First-principles data

crystal	system	theory	remark	activation barrier (from the adsorbed state) [eV]	transition-state energy (relative to the separated reactants) [eV]	reverse barrier (from the adsorbed products) [eV]	overall barrier (largest rise from any state to a later one, desorption included) [eV]
OH-terminated α-cristobalite SiO2(101) with 4.9 OH nm⁻² as single silanols	reaction O-Ge(OMe)3* + Se(SiMe3)2 → O-Ge(OMe)2(Se(SiMe3))* + SiMe3(OMe) (ligand swap with a co-reactant; following O-H* + Ge(OMe)4 → O-Ge(OMe)3* + MeOH; the grafted Ge is bonded to one O of the surface), cell area 1.63 nm²	HSE06-D3(BJ)//r²SCAN+rVV10 with a ωB97M-V cluster correction	not checked against measurements	0.94	0.20	1.72	0.94